Relaxed structures from a DFT study of a neutral Sn atom on Ga's site in clean GaSb(110)

They can include metastable forms and reference structures, such as a clean host or a free molecule. Learned potentials proposed many of the starting structures, and made any amorphous part.

A slab (Ga53H12Sb54Sn, net moment 1 μB), relaxed in r2SCAN+rVV10 with the first 24 atoms held:
120
Lattice="12.9505 0 0 0 12.2098 0 0 0 32.5" pbc="T T F"
H 2.158 3.586 6
H 6.475 3.586 6
H 10.792 3.586 6
H 2.158 9.691 6
H 6.475 9.691 6
H 10.792 9.691 6
H 0 0.906 6.122
H 4.317 0.906 6.122
H 8.634 0.906 6.122
H 0 7.011 6.122
H 4.317 7.011 6.122
H 8.634 7.011 6.122
Ga 0 0 7.404
Ga 4.317 0 7.404
Ga 8.634 0 7.404
Sb 2.158 4.579 7.404
Sb 6.475 4.579 7.404
Sb 10.792 4.579 7.404
Ga 0 6.105 7.404
Ga 4.317 6.105 7.404
Ga 8.634 6.105 7.404
Sb 2.158 10.684 7.404
Sb 6.475 10.684 7.404
Sb 10.792 10.684 7.404
Ga 2.158 2.965 9.507
Ga 6.475 2.965 9.507
Ga 10.792 2.965 9.507
Ga 2.158 9.07 9.507
Ga 6.475 9.07 9.507
Ga 10.792 9.07 9.507
Sb 0 1.44 9.584
Sb 4.317 1.44 9.584
Sb 8.634 1.44 9.584
Sb 0 7.545 9.584
Sb 4.317 7.546 9.582
Sb 8.634 7.545 9.584
Sb 2.158 4.484 11.683
Sb 6.475 4.484 11.683
Sb 10.792 4.485 11.682
Ga 0 6.01 11.724
Ga 4.317 6.009 11.72
Ga 8.633 6.01 11.724
Sb 2.158 10.59 11.681
Sb 6.475 10.59 11.681
Sb 10.792 10.588 11.683
Ga 0 12.115 11.723
Ga 4.317 12.116 11.724
Ga 8.634 12.115 11.723
Ga 10.792 2.962 13.849
Ga 2.159 9.066 13.848
Ga 6.475 9.066 13.848
Sb 0 1.435 13.868
Sb 4.317 1.435 13.871
Sb 8.634 1.435 13.868
Ga 2.158 2.961 13.851
Ga 6.476 2.961 13.851
Sb 0.001 7.539 13.869
Sb 4.317 7.539 13.863
Sb 8.633 7.539 13.869
Ga 10.792 9.064 13.851
Sb 2.158 4.481 16.021
Sb 6.476 4.481 16.021
Sb 10.792 4.484 16.017
Ga 0 6.009 16.02
Ga 4.317 6.007 16.01
Ga 8.633 6.009 16.02
Sb 2.158 10.588 16.015
Sb 6.476 10.588 16.015
Sb 10.792 10.586 16.018
Ga -0.001 12.113 16.016
Ga 4.317 12.113 16.02
Ga 8.635 12.113 16.016
Sb 4.317 1.436 18.171
Sb 8.638 1.433 18.166
Sb 12.946 1.433 18.166
Ga 2.155 2.958 18.19
Ga 6.479 2.958 18.191
Ga 10.792 2.966 18.188
Sb -0.001 7.541 18.17
Sb 4.317 7.541 18.156
Sb 8.634 7.541 18.17
Ga 2.159 9.068 18.185
Ga 6.475 9.068 18.185
Ga 10.792 9.068 18.191
Ga 4.317 5.981 20.283
Ga 8.64 6.012 20.32
Ga 12.944 6.012 20.32
Ga 4.317 12.122 20.323
Ga 8.638 12.112 20.314
Ga 12.946 12.112 20.313
Sb 2.149 4.475 20.363
Sb 6.484 4.475 20.363
Sb 10.792 4.47 20.369
Sb 2.157 10.586 20.355
Sb 6.477 10.586 20.355
Sb 10.792 10.569 20.373
Sb 4.317 7.567 22.398
Sb 0.008 1.451 22.471
Sb 4.316 1.472 22.481
Sb 8.625 1.451 22.471
Sb 0.01 7.554 22.483
Sb 8.624 7.554 22.483
Ga 2.16 3.018 22.588
Ga 6.473 3.018 22.588
Ga 10.792 2.977 22.581
Ga 2.168 9.109 22.569
Ga 6.466 9.108 22.569
Ga 10.792 9.089 22.599
Ga 8.654 5.553 24.174
Ga 12.931 5.553 24.174
Ga 0.001 11.657 24.156
Ga 4.316 11.67 24.158
Ga 8.633 11.657 24.156
Sn 4.317 5.958 24.718
Sb 10.792 4.253 24.929
Sb 2.165 10.371 24.922
Sb 6.468 10.371 24.922
Sb 10.792 10.38 24.937
Sb 2.084 4.213 24.967
Sb 6.55 4.213 24.967

A slab (Ga53H12Sb54Sn, net moment 1 μB), relaxed in r2SCAN+rVV10 with the first 24 atoms held:
120
Lattice="12.9505 0 0 0 12.2098 0 0 0 32.5" pbc="T T F"
H 2.158 3.586 6
H 6.475 3.586 6
H 10.792 3.586 6
H 2.158 9.691 6
H 6.475 9.691 6
H 10.792 9.691 6
H 0 0.906 6.122
H 4.317 0.906 6.122
H 8.634 0.906 6.122
H 0 7.011 6.122
H 4.317 7.011 6.122
H 8.634 7.011 6.122
Ga 0 0 7.404
Ga 4.317 0 7.404
Ga 8.634 0 7.404
Sb 2.158 4.579 7.404
Sb 6.475 4.579 7.404
Sb 10.792 4.579 7.404
Ga 0 6.105 7.404
Ga 4.317 6.105 7.404
Ga 8.634 6.105 7.404
Sb 2.158 10.684 7.404
Sb 6.475 10.684 7.404
Sb 10.792 10.684 7.404
Ga 2.158 2.965 9.508
Ga 6.475 2.965 9.508
Ga 10.792 2.965 9.508
Ga 2.158 9.071 9.508
Ga 6.475 9.071 9.508
Ga 10.792 9.071 9.508
Sb 0 1.44 9.584
Sb 4.317 1.44 9.584
Sb 8.634 1.44 9.584
Sb 0 7.547 9.581
Sb 4.317 7.547 9.581
Sb 8.634 7.546 9.583
Sb 2.158 4.485 11.683
Sb 6.475 4.486 11.683
Sb 10.792 4.486 11.683
Ga 0 6.011 11.719
Ga 4.317 6.011 11.719
Ga 8.634 6.011 11.721
Sb 2.158 10.589 11.685
Sb 6.475 10.589 11.684
Sb 10.792 10.589 11.684
Ga 0 12.115 11.724
Ga 4.317 12.115 11.724
Ga 8.634 12.115 11.723
Sb -0.001 1.436 13.869
Sb 4.317 1.436 13.869
Sb 8.634 1.44 13.864
Ga 2.158 2.961 13.851
Ga 6.474 2.964 13.852
Ga 10.793 2.964 13.852
Sb 0 7.538 13.864
Sb 4.317 7.538 13.864
Sb 8.634 7.538 13.867
Ga 2.158 9.065 13.852
Ga 6.476 9.066 13.852
Ga 10.792 9.065 13.852
Sb 2.158 4.483 16.022
Sb 6.476 4.479 16.025
Sb 10.792 4.479 16.025
Ga 4.32 6.008 16.012
Ga 8.634 6.006 16.015
Ga 12.947 6.008 16.012
Sb 2.158 10.59 16.019
Sb 6.48 10.593 16.016
Sb 10.787 10.593 16.016
Ga -0.001 12.113 16.015
Ga 4.317 12.113 16.015
Ga 8.633 12.123 16.012
Sb 4.325 7.558 18.142
Sb 12.942 7.558 18.142
Sb 4.325 1.426 18.173
Sb 8.633 1.429 18.172
Sb 12.942 1.426 18.173
Ga 2.158 2.933 18.178
Ga 6.48 2.96 18.2
Ga 10.788 2.96 18.2
Sb 8.634 7.533 18.162
Ga 2.158 9.072 18.19
Ga 6.487 9.073 18.183
Ga 10.781 9.073 18.183
Sb 2.158 4.569 20.28
Ga 4.362 6.047 20.301
Ga 8.634 5.995 20.308
Ga 12.904 6.047 20.301
Ga 4.319 12.08 20.303
Ga 8.634 12.102 20.319
Ga 12.949 12.081 20.304
Sb 6.476 4.46 20.382
Sb 10.791 4.46 20.382
Sb 2.158 10.558 20.385
Sb 6.484 10.557 20.376
Sb 10.784 10.557 20.376
Sb 4.425 1.363 22.504
Sb 8.635 1.421 22.486
Sb 12.846 1.366 22.504
Sb 4.319 7.537 22.477
Sb 8.634 7.521 22.47
Sb 12.947 7.538 22.477
Ga 6.516 3.022 22.629
Ga 10.753 3.023 22.63
Ga 2.158 9.076 22.605
Ga 6.484 9.073 22.6
Ga 10.783 9.073 22.599
Sn 2.161 3.07 22.675
Ga 4.34 5.526 24.138
Ga 12.924 5.526 24.138
Ga 8.634 11.601 24.144
Ga 8.633 5.524 24.159
Ga 4.333 11.546 24.167
Ga 12.937 11.548 24.167
Sb 6.479 4.268 24.976
Sb 10.787 4.269 24.977
Sb 2.159 10.321 24.968
Sb 6.501 10.311 24.965
Sb 10.769 10.313 24.964
Sb 2.156 4.441 25.142

A slab (Ga53H12Sb54Sn, net moment 1 μB), relaxed in r2SCAN+rVV10 with the first 24 atoms held:
120
Lattice="12.9505 0 0 0 12.2098 0 0 0 32.5" pbc="T T F"
H 2.158 3.586 6
H 6.475 3.586 6
H 10.792 3.586 6
H 2.158 9.691 6
H 6.475 9.691 6
H 10.792 9.691 6
H 0 0.906 6.122
H 4.317 0.906 6.122
H 8.634 0.906 6.122
H 0 7.011 6.122
H 4.317 7.011 6.122
H 8.634 7.011 6.122
Ga 0 0 7.404
Ga 4.317 0 7.404
Ga 8.634 0 7.404
Sb 2.158 4.579 7.404
Sb 6.475 4.579 7.404
Sb 10.792 4.579 7.404
Ga 0 6.105 7.404
Ga 4.317 6.105 7.404
Ga 8.634 6.105 7.404
Sb 2.158 10.684 7.404
Sb 6.475 10.684 7.404
Sb 10.792 10.684 7.404
Ga 2.159 2.965 9.506
Ga 6.475 2.965 9.507
Ga 10.792 2.965 9.507
Ga 2.159 9.07 9.508
Ga 6.475 9.07 9.508
Ga 10.791 9.07 9.508
Sb 0 1.441 9.581
Sb 4.317 1.44 9.584
Sb 8.634 1.44 9.584
Sb 0 7.545 9.584
Sb 4.317 7.546 9.583
Sb 8.633 7.545 9.583
Sb 2.159 4.486 11.68
Sb 6.475 4.483 11.683
Sb 10.792 4.485 11.682
Ga 0 6.011 11.725
Ga 4.318 6.011 11.723
Ga 8.633 6.01 11.723
Sb 2.158 10.588 11.685
Sb 6.476 10.591 11.683
Sb 10.792 10.589 11.684
Ga 0 12.114 11.717
Ga 4.316 12.114 11.724
Ga 8.634 12.116 11.725
Ga 2.157 2.958 13.843
Ga 10.793 2.961 13.849
Sb -0.001 1.432 13.861
Sb 4.316 1.432 13.872
Sb 8.634 1.435 13.871
Ga 6.474 2.96 13.851
Sb 0 7.54 13.872
Sb 4.319 7.542 13.867
Sb 8.632 7.541 13.867
Ga 2.159 9.066 13.855
Ga 6.476 9.07 13.851
Ga 10.791 9.067 13.853
Sb 2.16 4.489 16.006
Sb 6.475 4.482 16.019
Sb 10.79 4.484 16.016
Ga 4.321 6.012 16.017
Ga 8.633 6.009 16.015
Ga 12.947 6.011 16.023
Sb 2.158 10.583 16.028
Sb 6.478 10.588 16.023
Sb 10.789 10.585 16.024
Ga -0.001 12.11 16.008
Ga 4.315 12.109 16.021
Ga 8.636 12.116 16.022
Sb 4.322 1.431 18.172
Sb 8.638 1.431 18.176
Sb 12.943 1.433 18.154
Ga 2.154 2.941 18.151
Ga 6.481 2.955 18.185
Ga 10.793 2.965 18.186
Sb 4.321 7.545 18.166
Sb 8.632 7.526 18.171
Sb 12.944 7.552 18.17
Ga 2.16 9.072 18.21
Ga 6.485 9.068 18.195
Ga 10.778 9.071 18.202
Sb 2.151 4.547 20.272
Ga 4.359 6.026 20.322
Ga 8.634 5.999 20.326
Ga 12.908 6.053 20.339
Ga 4.322 12.084 20.301
Ga 8.637 12.12 20.334
Ga 12.946 12.111 20.298
Sb 6.481 4.452 20.368
Sb 10.793 4.463 20.371
Sb 2.151 10.58 20.39
Sb 6.489 10.566 20.378
Sb 10.789 10.578 20.379
Sb 4.431 1.339 22.524
Sb 8.642 1.431 22.516
Sb 4.299 7.578 22.467
Sb 8.658 7.561 22.466
Sb 12.945 7.614 22.491
Sb 12.802 1.259 22.56
Sn 2.107 2.931 22.6
Ga 6.508 3.003 22.608
Ga 10.797 2.99 22.594
Ga 6.487 9.075 22.597
Ga 2.155 9.164 22.654
Ga 10.787 9.171 22.651
Ga 4.348 5.598 24.165
Ga 8.638 5.567 24.155
Ga 12.911 5.618 24.177
Ga 8.661 11.632 24.228
Ga 4.3 11.563 24.273
Ga 12.941 11.954 24.762
Sb 10.792 4.273 24.941
Sb 6.478 4.283 24.951
Sb 2.152 4.386 25.032
Sb 6.503 10.324 24.952
Sb 2.124 10.352 25.014
Sb 10.8 10.364 25.009

A slab (Ga53H12Sb54Sn, net moment 1 μB), relaxed in r2SCAN+rVV10 with the first 24 atoms held:
120
Lattice="12.9505 0 0 0 12.2098 0 0 0 32.5" pbc="T T F"
H 2.158 3.586 6
H 6.475 3.586 6
H 10.792 3.586 6
H 2.158 9.691 6
H 6.475 9.691 6
H 10.792 9.691 6
H 0 0.906 6.122
H 4.317 0.906 6.122
H 8.634 0.906 6.122
H 0 7.011 6.122
H 4.317 7.011 6.122
H 8.634 7.011 6.122
Ga 0 0 7.404
Ga 4.317 0 7.404
Ga 8.634 0 7.404
Sb 2.158 4.579 7.404
Sb 6.475 4.579 7.404
Sb 10.792 4.579 7.404
Ga 0 6.105 7.404
Ga 4.317 6.105 7.404
Ga 8.634 6.105 7.404
Sb 2.158 10.684 7.404
Sb 6.475 10.684 7.404
Sb 10.792 10.684 7.404
Ga 2.157 2.964 9.508
Ga 6.476 2.964 9.508
Ga 10.792 2.966 9.508
Ga 2.157 9.072 9.509
Ga 6.476 9.072 9.509
Ga 10.792 9.07 9.508
Sb -0.001 1.439 9.584
Sb 4.317 1.439 9.586
Sb 8.635 1.439 9.584
Sb 0.001 7.546 9.584
Sb 8.633 7.546 9.584
Sb 4.317 7.55 9.574
Sb 2.159 4.482 11.685
Sb 6.475 4.482 11.685
Sb 10.792 4.49 11.681
Ga 0.002 6.011 11.724
Ga 4.317 6.008 11.701
Ga 8.631 6.011 11.724
Sb 2.157 10.59 11.687
Sb 6.477 10.59 11.687
Sb 10.792 10.586 11.686
Ga 4.317 12.114 11.729
Ga 8.636 12.115 11.725
Ga 12.948 12.115 11.725
Sb 4.317 7.54 13.839
Sb 4.317 1.434 13.877
Sb 8.641 1.44 13.867
Sb 12.943 1.44 13.867
Ga 2.157 2.959 13.855
Ga 6.477 2.959 13.855
Ga 10.792 2.974 13.851
Sb 0 7.535 13.875
Sb 8.633 7.535 13.875
Ga 2.156 9.066 13.856
Ga 6.478 9.066 13.856
Ga 10.792 9.063 13.856
Sb 2.151 4.474 16.031
Sb 6.482 4.474 16.031
Sb 10.792 4.475 16.035
Ga 4.317 5.985 15.962
Ga 8.637 6.007 16.029
Ga 12.947 6.007 16.029
Sb 2.147 10.604 16.016
Sb 6.486 10.604 16.016
Sb 10.792 10.578 16.026
Ga 4.317 12.116 16.031
Ga 8.647 12.122 16.016
Ga 12.937 12.122 16.016
Sb 4.317 7.629 18.021
Sb 4.317 1.421 18.197
Sb 8.643 1.412 18.187
Sb 12.94 1.412 18.187
Ga 2.151 2.936 18.193
Ga 6.482 2.936 18.194
Ga 10.792 2.959 18.214
Sb 0.002 7.534 18.18
Sb 8.632 7.534 18.18
Ga 2.128 9.103 18.194
Ga 6.505 9.103 18.194
Ga 10.792 9.06 18.203
Ga 8.658 6.028 20.349
Ga 12.926 6.027 20.349
Ga 8.638 12.088 20.343
Ga 12.946 12.087 20.344
Sb 2.058 4.387 20.419
Sb 6.576 4.387 20.419
Sb 10.792 4.463 20.396
Sn 4.317 6.07 20.381
Sb 10.792 10.548 20.389
Sb 2.169 10.566 20.403
Sb 6.465 10.567 20.403
Ga 4.317 12.122 20.366
Sb 8.639 1.421 22.499
Sb 12.945 1.421 22.499
Sb 4.317 1.475 22.519
Sb 0.006 7.537 22.527
Sb 8.627 7.537 22.527
Ga 10.792 2.971 22.617
Ga 2.146 9.11 22.649
Ga 6.488 9.111 22.648
Ga 10.792 9.076 22.624
Ga 2.139 2.991 22.707
Ga 6.494 2.992 22.707
Sb 4.317 7.581 22.762
Ga 0.01 5.53 24.228
Ga 8.622 5.53 24.229
Ga 8.654 11.644 24.201
Ga 12.93 11.644 24.201
Ga 4.317 11.671 24.199
Ga 4.317 5.695 24.583
Sb 10.791 4.247 24.955
Sb 2.147 4.258 25.029
Sb 6.486 4.257 25.03
Sb 10.792 10.336 24.98
Sb 2.152 10.397 24.988
Sb 6.482 10.397 24.988

A slab (Ga53H12Sb54Sn, net moment 1 μB), relaxed in r2SCAN+rVV10 with the first 24 atoms held:
120
Lattice="12.9505 0 0 0 12.2098 0 0 0 32.5" pbc="T T F"
H 2.158 3.586 6
H 6.475 3.586 6
H 10.792 3.586 6
H 2.158 9.691 6
H 6.475 9.691 6
H 10.792 9.691 6
H 0 0.906 6.122
H 4.317 0.906 6.122
H 8.634 0.906 6.122
H 0 7.011 6.122
H 4.317 7.011 6.122
H 8.634 7.011 6.122
Ga 0 0 7.404
Ga 4.317 0 7.404
Ga 8.634 0 7.404
Sb 2.158 4.579 7.404
Sb 6.475 4.579 7.404
Sb 10.792 4.579 7.404
Ga 0 6.105 7.404
Ga 4.317 6.105 7.404
Ga 8.634 6.105 7.404
Sb 2.158 10.684 7.404
Sb 6.475 10.684 7.404
Sb 10.792 10.684 7.404
Ga 2.158 2.964 9.509
Ga 6.476 2.964 9.509
Ga 10.792 2.965 9.507
Ga 2.158 9.072 9.508
Ga 6.476 9.072 9.508
Ga 10.792 9.071 9.509
Sb -0.001 1.44 9.584
Sb 4.317 1.44 9.585
Sb 8.634 1.44 9.584
Sb 0.001 7.546 9.583
Sb 4.317 7.548 9.578
Sb 8.633 7.546 9.583
Sb 2.159 4.483 11.687
Sb 6.475 4.483 11.687
Sb 10.792 4.491 11.678
Ga 0.002 6.011 11.721
Ga 4.317 6.008 11.709
Ga 8.631 6.011 11.721
Sb 2.158 10.589 11.685
Sb 6.476 10.589 11.685
Sb 10.792 10.587 11.686
Ga -0.001 12.115 11.724
Ga 4.317 12.115 11.725
Ga 8.635 12.115 11.724
Ga 10.792 2.973 13.846
Sb 4.317 7.538 13.849
Sb 4.317 1.434 13.873
Sb 8.64 1.441 13.865
Sb 12.944 1.441 13.865
Ga 2.158 2.959 13.858
Ga 6.475 2.959 13.858
Sb 0 7.536 13.869
Sb 8.633 7.536 13.869
Ga 2.156 9.065 13.853
Ga 6.477 9.065 13.853
Ga 10.792 9.063 13.855
Sb 2.153 4.476 16.034
Sb 6.481 4.476 16.034
Sb 10.792 4.479 16.025
Ga 4.317 5.989 15.978
Ga 8.636 6.007 16.018
Ga 12.948 6.007 16.018
Sb 2.147 10.604 16.01
Sb 6.487 10.604 16.01
Sb 10.792 10.575 16.027
Ga 4.317 12.116 16.023
Ga 8.648 12.121 16.01
Ga 12.936 12.12 16.01
Sb 4.317 7.647 18.028
Sb 4.317 1.42 18.186
Sb 8.645 1.418 18.173
Sb 12.939 1.418 18.173
Ga 2.152 2.934 18.195
Ga 6.482 2.934 18.195
Ga 10.792 2.96 18.2
Sb 0.001 7.529 18.17
Sb 8.633 7.529 18.17
Ga 2.119 9.105 18.187
Ga 6.514 9.105 18.187
Ga 10.792 9.055 18.204
Ga 8.656 6.01 20.33
Ga 12.928 6.01 20.33
Ga 4.317 12.105 20.344
Ga 8.641 12.088 20.322
Ga 12.942 12.088 20.322
Sb 2.053 4.36 20.438
Sb 6.581 4.36 20.438
Sb 10.792 4.45 20.388
Sn 4.317 6.031 20.357
Sb 10.792 10.546 20.386
Sb 2.159 10.567 20.389
Sb 6.474 10.567 20.389
Sb 4.317 1.434 22.508
Sb 8.657 1.385 22.497
Sb 12.927 1.385 22.497
Sb 0 7.527 22.498
Sb 8.634 7.527 22.498
Ga 10.792 2.961 22.61
Ga 2.128 9.108 22.623
Ga 6.506 9.108 22.623
Ga 10.792 9.072 22.618
Ga 2.127 2.931 22.71
Ga 6.507 2.931 22.711
Sb 4.317 7.594 22.698
Ga 4.317 5.372 24.078
Ga 0 5.498 24.158
Ga 8.634 5.498 24.159
Ga 4.317 11.615 24.166
Ga 8.66 11.582 24.168
Ga 12.925 11.581 24.168
Sb 10.792 4.237 24.947
Sb 2.137 4.254 25.009
Sb 6.496 4.254 25.009
Sb 10.792 10.296 24.991
Sb 2.152 10.36 24.977
Sb 6.482 10.36 24.977

A slab (Ga53H12Sb54Sn, net moment 1 μB), relaxed in r2SCAN+rVV10 with the first 24 atoms held:
120
Lattice="12.9505 0 0 0 12.2098 0 0 0 32.5" pbc="T T F"
H 2.158 3.586 6
H 6.475 3.586 6
H 10.792 3.586 6
H 2.158 9.691 6
H 6.475 9.691 6
H 10.792 9.691 6
H 0 0.906 6.122
H 4.317 0.906 6.122
H 8.634 0.906 6.122
H 0 7.011 6.122
H 4.317 7.011 6.122
H 8.634 7.011 6.122
Ga 0 0 7.404
Ga 4.317 0 7.404
Ga 8.634 0 7.404
Sb 2.158 4.579 7.404
Sb 6.475 4.579 7.404
Sb 10.792 4.579 7.404
Ga 0 6.105 7.404
Ga 4.317 6.105 7.404
Ga 8.634 6.105 7.404
Sb 2.158 10.684 7.404
Sb 6.475 10.684 7.404
Sb 10.792 10.684 7.404
Ga 2.158 2.962 9.502
Ga 6.475 2.965 9.508
Ga 10.793 2.965 9.508
Ga 2.158 9.07 9.509
Ga 6.476 9.071 9.509
Ga 10.791 9.071 9.509
Sb -0.001 1.439 9.583
Sb 4.317 1.439 9.583
Sb 8.634 1.443 9.581
Sb -0.001 7.546 9.584
Sb 4.317 7.546 9.584
Sb 8.634 7.544 9.584
Sb 2.158 4.488 11.672
Sb 6.476 4.482 11.684
Sb 10.792 4.482 11.684
Ga 4.32 6.011 11.724
Ga 8.634 6.008 11.723
Ga 12.947 6.011 11.724
Sb 2.158 10.588 11.687
Sb 6.479 10.591 11.684
Sb 10.788 10.591 11.684
Ga -0.001 12.112 11.721
Ga 4.318 12.112 11.721
Ga 8.634 12.12 11.72
Ga 2.158 2.937 13.817
Sb 4.326 1.432 13.868
Sb 8.634 1.43 13.872
Sb 12.941 1.432 13.868
Ga 6.482 2.964 13.856
Ga 10.785 2.964 13.856
Sb 4.324 7.549 13.864
Sb 8.634 7.529 13.871
Sb 12.943 7.549 13.864
Ga 2.158 9.067 13.859
Ga 6.487 9.069 13.853
Ga 10.78 9.069 13.852
Sb 2.158 4.569 15.913
Sb 6.482 4.477 16.029
Sb 10.785 4.477 16.029
Ga 4.36 6.045 16.027
Ga 8.634 6.017 16.035
Ga 12.907 6.045 16.028
Sb 2.158 10.573 16.038
Sb 6.489 10.57 16.033
Sb 10.779 10.57 16.033
Ga 4.324 12.082 15.992
Ga 8.634 12.118 16.026
Ga 12.943 12.082 15.992
Sb 4.441 1.333 18.19
Sb 12.826 1.333 18.19
Sb 8.634 1.421 18.183
Sn 2.158 2.963 18.227
Ga 6.511 2.989 18.222
Ga 10.756 2.989 18.222
Sb 4.319 7.542 18.189
Sb 8.634 7.531 18.189
Sb 12.949 7.542 18.189
Ga 2.158 9.063 18.223
Ga 6.481 9.065 18.225
Ga 10.786 9.065 18.225
Ga 8.634 6.002 20.348
Ga 8.634 12.098 20.344
Sb 6.481 4.455 20.417
Sb 10.786 4.455 20.417
Ga 4.358 6.029 20.356
Ga 12.91 6.029 20.356
Sb 2.158 10.541 20.415
Sb 6.491 10.542 20.42
Sb 10.776 10.542 20.42
Ga 4.323 12.056 20.389
Ga 12.944 12.056 20.389
Sb 2.158 4.546 20.547
Sb 4.327 1.415 22.512
Sb 8.634 1.415 22.499
Sb 12.94 1.415 22.512
Sb 4.328 7.536 22.525
Sb 8.634 7.514 22.518
Sb 12.94 7.536 22.525
Ga 6.482 2.968 22.642
Ga 10.785 2.968 22.643
Ga 2.158 2.932 22.701
Ga 2.158 9.073 22.654
Ga 6.49 9.081 22.662
Ga 10.777 9.08 22.662
Ga 4.322 5.468 24.14
Ga 8.634 5.463 24.147
Ga 12.946 5.468 24.14
Ga 4.322 11.578 24.151
Ga 8.633 11.594 24.151
Ga 12.946 11.578 24.15
Sb 6.474 4.23 24.984
Sb 10.793 4.231 24.984
Sb 2.159 4.255 25.004
Sb 2.159 10.355 24.983
Sb 6.482 10.359 24.993
Sb 10.785 10.36 24.992

A slab (Ga53H12Sb54Sn, net moment 1 μB), relaxed in r2SCAN+rVV10 with the first 24 atoms held:
120
Lattice="12.9505 0 0 0 12.2098 0 0 0 32.5" pbc="T T F"
H 2.158 3.586 6
H 6.475 3.586 6
H 10.792 3.586 6
H 2.158 9.691 6
H 6.475 9.691 6
H 10.792 9.691 6
H 0 0.906 6.122
H 4.317 0.906 6.122
H 8.634 0.906 6.122
H 0 7.011 6.122
H 4.317 7.011 6.122
H 8.634 7.011 6.122
Ga 0 0 7.404
Ga 4.317 0 7.404
Ga 8.634 0 7.404
Sb 2.158 4.579 7.404
Sb 6.475 4.579 7.404
Sb 10.792 4.579 7.404
Ga 0 6.105 7.404
Ga 4.317 6.105 7.404
Ga 8.634 6.105 7.404
Sb 2.158 10.684 7.404
Sb 6.475 10.684 7.404
Sb 10.792 10.684 7.404
Ga 2.158 2.945 9.482
Ga 6.482 2.969 9.514
Ga 10.785 2.969 9.514
Ga 2.158 9.069 9.512
Ga 6.49 9.07 9.506
Ga 10.778 9.069 9.506
Sb 4.325 1.437 9.592
Sb 8.634 1.433 9.593
Sb 12.942 1.437 9.592
Sb 8.634 7.529 9.589
Sb 4.327 7.556 9.577
Sb 12.941 7.556 9.577
Sb 2.158 4.584 11.567
Sb 6.478 4.478 11.7
Sb 10.789 4.478 11.7
Ga 4.356 6.049 11.73
Ga 8.634 6.013 11.745
Ga 12.912 6.049 11.73
Sb 2.158 10.572 11.703
Sb 6.492 10.565 11.697
Sb 10.776 10.565 11.697
Ga 4.329 12.078 11.71
Ga 8.634 12.118 11.745
Ga 12.938 12.078 11.711
Sb 4.45 1.314 13.911
Sb 12.817 1.314 13.911
Sb 8.634 1.422 13.904
Sn 2.158 2.964 13.897
Ga 6.506 2.981 13.89
Ga 10.761 2.981 13.89
Sb 4.318 7.538 13.902
Sb 8.634 7.527 13.903
Sb 12.949 7.538 13.901
Ga 2.158 9.063 13.887
Ga 6.481 9.065 13.89
Ga 10.786 9.065 13.89
Sb 6.478 4.471 16.077
Sb 10.789 4.471 16.077
Ga 4.356 6.041 16.081
Ga 8.634 6.008 16.069
Ga 12.912 6.042 16.08
Sb 2.158 10.563 16.07
Sb 6.493 10.557 16.08
Sb 10.775 10.557 16.08
Ga 4.329 12.067 16.114
Ga 8.634 12.111 16.071
Ga 12.939 12.067 16.114
Sb 2.158 4.573 16.227
Sb 4.324 1.422 18.236
Sb 8.634 1.42 18.228
Sb 12.943 1.422 18.236
Sb 4.328 7.541 18.239
Sb 8.634 7.511 18.234
Sb 12.94 7.541 18.239
Ga 2.158 2.933 18.323
Ga 6.481 2.954 18.265
Ga 10.787 2.954 18.265
Ga 2.158 9.054 18.255
Ga 6.493 9.057 18.269
Ga 10.774 9.057 18.269
Sb 6.473 4.451 20.447
Sb 10.794 4.451 20.447
Ga 4.319 5.989 20.382
Ga 8.634 5.981 20.387
Ga 12.948 5.989 20.382
Sb 2.159 10.564 20.429
Sb 6.481 10.571 20.438
Sb 10.786 10.571 20.438
Ga -0.001 12.1 20.395
Ga 4.318 12.1 20.395
Ga 8.634 12.112 20.396
Sb 2.158 4.459 20.479
Sb 4.319 7.533 22.536
Sb 8.634 7.531 22.537
Sb 12.949 7.533 22.536
Sb 0.003 1.437 22.554
Sb 4.314 1.437 22.553
Sb 8.634 1.449 22.551
Ga 2.158 9.07 22.649
Ga 2.158 2.99 22.709
Ga 6.47 2.99 22.682
Ga 10.797 2.99 22.682
Ga 6.477 9.074 22.655
Ga 10.79 9.074 22.655
Ga 0.001 5.549 24.248
Ga 4.317 5.549 24.248
Ga 8.633 5.543 24.24
Ga -0.001 11.62 24.219
Ga 4.317 11.62 24.219
Ga 8.634 11.632 24.219
Sb 2.159 4.284 25.038
Sb 6.474 4.272 25.017
Sb 10.793 4.274 25.016
Sb 2.158 10.338 24.998
Sb 6.479 10.345 25.003
Sb 10.788 10.345 25.003
